{"compound": "the reaction Cu(cyclo[CCH2CH2CHCHCH2CH2CH])(hfac)* → Cu(hfac)* + cyclo[CCH2CH2CHCHCH2CH2CH]* on Al-terminated θ-CuAl2(001)", "system": "hfac: hexafluoroacetylacetonate", "method": "rev-vdW-DF2", "remark": "this method missed its lab check; the surface itself rearranges; the saddle has no imaginary mode on a rigid slab", "intrinsic activation energy of the surface step, from the adsorbed reactant [eV]": 1.08}
{"compound": "MoCl5(ads) → MoCl4(ads) + Cl(ads) on Mo(110) at an O precoverage of 6.2 nm⁻²", "system": "slab area 1.12 × 10⁻¹⁴ cm² per cell", "method": "optB88-vdW//rev-vdW-DF2", "remark": "the same calculation in rev-vdW-DF2 missed its lab check on clean surfaces' barriers; the layer rearranges into a higher form than its reference, and a lower one may exist; it may split as it lands; the saddle has no imaginary mode on a rigid slab", "intrinsic activation energy of the surface step, from the adsorbed reactant [eV]": 0.06}
{"compound": "reaction Rh(acac)(CO)2* → Rh(CO)2* + acac* on Rh(111) precovered with 5.7 NH per nm²", "system": "1.57 nm² cell, acac: acetylacetonate", "method": "rev-vdW-DF2", "remark": "this method missed its lab check on clean surfaces' barriers; DFT didn't follow the whole path", "intrinsic activation energy of the surface step, from the adsorbed reactant [eV]": 1.75, "transition-state energy relative to the gas-phase reactant [eV]": -0.67, "difference in gas-referenced transition-state energy between the covered and clean surfaces (covered − clean) [eV]": 1.64}
{"compound": "dissociation of adsorbed CH3CN into CH2CN* and H* on Si-terminated CoSi2(111)", "method": "r2SCAN+rVV10//rev-vdW-DF2", "remark": "the same calculation in rev-vdW-DF2 missed its lab check", "intrinsic activation energy of the surface step, from the adsorbed reactant [eV]": 1.55, "transition-state energy relative to the gas-phase reactant [eV]": 0.04}
{"compound": "the reaction Ti(CH3CH(CH3)O)3(NH)* → Ti(CH3CH(CH3)O)3N* + H* on N/Ti-terminated TiN(100)", "method": "rev-vdW-DF2", "remark": "this method missed its lab check", "intrinsic activation energy of the surface step, from the adsorbed reactant [eV]": 1.46}
{"compound": "reaction Ru(EtCp)2* → Ru(cyclo[C(CHCH3)CHCHCHCH])(EtCp)* + H* on Ru(0001) precovered with 7.5 NH per nm²", "system": "slab area 1.59 × 10⁻¹⁴ cm² per cell", "method": "RPBE//rev-vdW-DF2", "remark": "the reactant is unbound in this method, so this means little", "intrinsic activation energy of the surface step, from the adsorbed reactant [eV]": 1.99}
{"compound": "the reaction C2H4* → 2 CH2* on N-terminated ε-TaN(10-11)", "method": "r2SCAN+rVV10//rev-vdW-DF2", "remark": "the same calculation in rev-vdW-DF2 missed its lab check", "intrinsic activation energy of the surface step, from the adsorbed reactant [eV]": 1.68, "transition-state energy relative to the gas-phase reactant [eV]": -0.68}
{"compound": "reaction cyclo[C(CH)CHCHCHCH]* → cyclo[CCHCHCHCH]* + CH* on Ni-terminated δ-Ni2Si(100) (axes b < a < c)", "method": "RPBE//rev-vdW-DF2", "intrinsic activation energy of the surface step, from the adsorbed reactant [eV]": 2.08}
{"compound": "fragmentation of adsorbed Ni(PF3)3 into Ni(PF3)2 and PF3 adspecies on Si-terminated NiSi2(111)", "method": "r2SCAN+rVV10//rev-vdW-DF2", "remark": "the same calculation in rev-vdW-DF2 missed its lab check; the saddle has no imaginary mode on a rigid slab; the top lies below the separated reactants or products", "intrinsic activation energy of the surface step, from the adsorbed reactant [eV]": 0.14}
{"compound": "dissociation of adsorbed N2H4 into 2 adsorbed NH2 on W(110)", "method": "r2SCAN+rVV10//rev-vdW-DF2", "remark": "the same calculation in rev-vdW-DF2 missed its lab check", "intrinsic activation energy of the surface step, from the adsorbed reactant [eV]": 0.36, "transition-state energy relative to the gas-phase reactant [eV]": -1.68}
{"compound": "the reaction IrH(PF3)* → Ir(PF3)* + H* on Al/Ir-terminated IrAl(110)", "method": "optB88-vdW//rev-vdW-DF2", "remark": "the same calculation in rev-vdW-DF2 missed its lab check", "intrinsic activation energy of the surface step, from the adsorbed reactant [eV]": 0.44}
{"compound": "the reaction CCCC* → CCC* + C* on Si-terminated tetragonal MoSi2(112)", "method": "RPBE//rev-vdW-DF2", "intrinsic activation energy of the surface step, from the adsorbed reactant [eV]": 1.71}